Simulation summary

| compound | system | theory | remark | ¹⁷O quadrupolar coupling constant C_Q [MHz] |
|---|---|---|---|---|
| amorphous InGaZnO4 (cooled at 270 K/ps) | O atom (bonded to 2 In and 1 Zn at 1.97 to 2.08 Å), defect-free, quenched sample 1 | HSE06 on r²SCAN geometries | such values missed their lab check; a learned potential made the glass | 6.00 |